wurtzite GaN [P63mc, no. 186], Mn_Ga-V_N complex, charge +2, spin 3/2, about Cs symmetry, nucleus: Ga with 4 N at 1.93 to 1.95 Å, 3.24 Å from the atom with the most spin, mean of 2 alike; PBEsol on HSE06 geometries (remark: may be spin-contaminated); ⁶⁹Ga nuclear quadrupole coupling eQV_zz/h: -6.54 MHz; spin density integrated over the atom's Voronoi cell: 0.017 electrons